LiCu$_2$VS$_4$ (P$\bar{4}$2m) was studied in r²SCAN (remark: doubtful), where its average electron effective mass equals 2.99 m_e.
HfNb$_3$P$_4$ (Pm$\bar{3}$m) was studied in PET-OMAD-S (machine-learned potential), where its v$_L$ (polycrystal) equals 5.672 km/s, its transverse sound velocity v$_t$ of the polycrystalline aggregate equals 2.712 km/s and its Debye temperature (elastic) equals 358.3 K.
Within HSE, Mn$_2$VO$_4$ (C2/m) (remark: not the ground state) is found to have an enthalpy of formation of -2.2 eV per atom.
Within HSE12, PdNi2Sn4 (R-3m) (at 8 GPa) is found to have a theoretical band gap of 0.0 eV.
Within r²SCAN, ordered In$_{0.5}$Al$_{0.5}$P$_{0.5}$Sb$_{0.5}$ (Pm) is found to have a theoretical band gap of 0.6 eV.
Within PET-OMAD-S (machine-learned potential), CsAgAsCl$_6$ (C2) (remark: without LO-TO splitting) is found to have a maximum zone-center phonon frequency (no LO-TO splitting) of 274 cm^-1.
AlYZn$_4$ (P6/mmm) was studied in MACE-MPA-0 (machine-learned potential), where its polycrystalline shear modulus in the Voigt-Reuss-Hill approximation equals 21.55 GPa, its VRH Young's modulus equals 58.90 GPa, its elastic stiffness c11 equals 134.7 GPa, its elastic stiffness c12 equals 49.94 GPa, its elastic stiffness c13 equals 46.70 GPa and its elastic stiffness c33 equals 110.4 GPa.
Within GGA-PBEsol, YZr$_2$Rh (P4mm) is found to have a DOS within ~0.2 eV of E$_F$ of 1.270 states/eV per atom, an average v$_F$ of 2.533 10⁵ m/s, a polycrystalline shear modulus in the Voigt-Reuss-Hill approximation of 34.27 GPa, a VRH Young's modulus of 91.54 GPa, an elastic stiffness c11 of 148.2 GPa and an elastic stiffness c12 of 77.41 GPa.